Calculated properties

Formula, System, Functional, Remark, Result
MoO2Cl2/freestanding 1L-MoS2 with V_S in the top S plane at a concentration of 1 per 16 sites of that plane, "coverage 0.72 per nm², intact", rev-vdW-DF2//r2SCAN+rVV10, "not checked against measurements; at best metastable, as a reacted form is lower in r2SCAN+rVV10", adsorption energy E_ads (negative = exothermic) -0.43 eV
Si(001)/nitrided SiO2/HfO2 stack, Si atom (bonded to 3 Si at 2.38 to 2.40 Å; 0.0 Å from the defect's centre; 0.2 Å into the Si from the Si/SiO2 interface at the channel's lower face) at a Si dangling bond (backed by three Si) (charge -1; 0.2 Å into the Si from the Si/SiO2 interface at the channel's lower face) in a stack, r2SCAN ΔSCF on HSE06 geometries, atoms' shifts narrowly missed their lab check; one small model of the interface; the frozen core made Si's shifts 12% too large in test molecules, Si 2p CLS vs. the average BE inside defect-free Si -1.28 eV
reaction cyclo[CH(SiI)CHCHCHCH]* → cyclo[CH(Si)CHCHCHCH]* + I* on Si-terminated CoSi2(111), -, rev-vdW-DF2, not checked against measurements, reaction energy for separately adsorbed reactants and products -0.36 eV
amorphous ternary oxide containing indium and gallium in a mole ratio of 1 to 5, "O atom (neighbours Ga at 1.89 Å (which has 5 O), In at 2.11 Å (6 O), In at 2.14 Å (5 O); 2.81 Å from the defect) at an O vacancy holding one H (charge -1; as H on metal; the missing O was bonded to 1 In and 2 Ga; nearest metals Ga at 1.9 Å, In at 2.0 Å, Ga at 2.4 Å, Ga at 3.4 Å and Ga at 3.6 Å)", LAK on r2SCAN geometries, "such values missed their lab check; a learned potential made the glass; metals trap two of the electrons, and in HSE06 such forms are almost never as stable as charge +1", oxygen-17 quadrupolar coupling C_Q 3.09 MHz; electric field gradient asymmetry parameter 0.54
aqueous cleavage of the Si-O bond of SiF2-O in the ring SiF2O(SiH2O) (a cluster model of strained SiO2) by acid hydrolysis with H3O⁺, "3 further explicit waters, etchant at 1 mol/L, associative path", r2SCAN-D4/SMD//B3LYP-D4, "this method missed its lab check; in ωB97M-V/SMD it lies below a neighboring minimum, so is no barrier from that side; probably too high, as the hydronium must stay beside the bond", "relative Gibbs energy of TS2 at 25 °C (Si-O cleavage and 2 H transfers, separated reactants set to zero) -12.7 kJ mol⁻¹"
"magnesium and silicon co-doped zinc blende AlN, 4.17 at.% Mg and 4.17 at.% Si on the cation sublattice", "stress-free, one quasi-random Al44Mg2Si2N48 cell", DFT (r2SCAN), not checked against measurements, lattice constant a 4.374 Å
one extra H2O molecule (intact or dissociated into two OH groups) in amorphous In-Ga-Zn-O (In:Ga:Zn = 3:1:1), "at a site beside a void where it rests at charge 0 as two hydroxyls, with O bonded to Zn at 2.04 Å, Zn at 2.08 Å, Zn at 2.12 Å, and O bonded to Ga at 2.10 Å, In at 2.12 Å, Zn at 2.12 Å, Fermi level at the conduction band minimum, against water vapour", hybrid DFT (HSE06), "a learned potential made the glass; not checked against measurements, and a related check on crystals missed; without dispersion; one site in one model", defect formation energy E^f[X^q] for q = 0 -0.79 eV
amorphous oxide with a metal composition of In:Ga:Zn = 1:4:1, "In atom (neighbours O at 2.11, 2.11, 2.17, 2.19, 2.26 and 2.57 Å; nearest metal Ga at 3.29 Å; 5.13 Å from the defect) at an O vacancy (charge +1; the missing O was bonded to 1 Ga and 2 Zn; nearest metals Ga at 1.8 Å, Zn at 2.0 Å, Zn at 2.3 Å, Ga at 3.2 Å and Ga at 3.5 Å)", DFT (r2SCAN), not checked against measurements; a learned potential made the glass; this method's Ga and In couplings were 30 to 70% too small in two measured radicals; the isotropic part lacks core polarization; this form is never the stable one in HSE06, A_iso(¹¹⁵In) 97.0 MHz; principal value of A(¹¹⁵In) with the smallest magnitude 94.0 MHz; second-strongest principal hyperfine coupling to the indium-115 nucleus 95.0 MHz; principal hyperfine parameter A_ii of ¹¹⁵In (largest in magnitude) 102 MHz
polar orthorhombic (Pca21) ZrO2 with Ca on 3.12% of the cation sites and Mo on 3.12% of the cation sites, "stress-free, one quasi-random Zr30CaMoO64 cell, single domain, axis 1 the long one and 3 along the polarization as counted from fluorite", DFT-LDA, not checked against measurements, elastic tensor component C44 83 GPa; elastic tensor component C55 89 GPa; elastic tensor component C66 124 GPa
polar tetragonal (P4mm) PbTiO3(001) slab between the (001) faces of two short-circuited platinum electrodes, "17 cation planes thick, ending in PbO, fcc Pt strained to fit the film, abrupt single-domain model, with Ca in place of all the outermost cations at its top interface, polarized away from the top interface, at the interface that the polarization points toward", r2SCAN+rVV10, not checked against measurements, area-normalised count of contacts from film lead to electrode platinum 6.6 per nm²; shortest Pb(film)–Pt(electrode) distance 2.67 Å; average contact length d_avg from lead in the film to platinum in the electrode 2.67 Å
silicon (110) passivated with hydrogen except at the sites involved, "reaction SiH2CH3* + H* → SiH2* + CH4(g) (elimination from an adsorbed fragment; the group's CH3 leaves with the other site's H) at two bonded surface atoms (Si-SiH2CH3 and Si-H), 1.25 nm² cell", HSE06-D3(BJ)//r2SCAN+rVV10 with a CCSD(T) cluster correction, not checked against measurements; other bonds change too; the path's product lies well above the lowest, ΔE_rxn (to separated products) 2.67 eV; desorption energy E_des of the gaseous product 0.14 eV
Ru(0001) surface with a 1/4 ML p(2×2) oxygen adlayer in hcp hollow sites, "C atom (bonded to 3 H and Al; one of 2 alike) of intact adsorbed AlHMe2, coverage 0.99 per nm²", RPBE ΔSCF on r2SCAN+rVV10 geometries, "its lab check passed, but had no case like this; partly dissociated, with a bond stretched by over 18%; at best metastable, as a reacted form is lower", "C 1s binding energy (referenced to the Fermi level, calibrated to one measured line) 282.73 eV"